| formula | system | method | remark | energy of the crystal that it was cut from relative to the bulk monoclinic (P21/c) phase [meV per cation] |
|---|---|---|---|---|
| free-standing HfO2 slab (parent phase: tetragonal P42/nmc, orientation: (101), cation layers: 3) | both surfaces with 4 × (2 F in place of one O) per 45 Å² cell each, indexed to a 3.6 Å × 3.6 Å × 5.2 Å cell | r2SCAN on r2SCAN+rVV10 geometries | not checked against measurements | 147.5 |
| freestanding (110)-oriented cubic Fm-3m ZrO2 thin film with a thickness of 3 cation layers | no adsorbates, symmetry imposed | r2SCAN+rVV10 | not checked against measurements | 138.1 |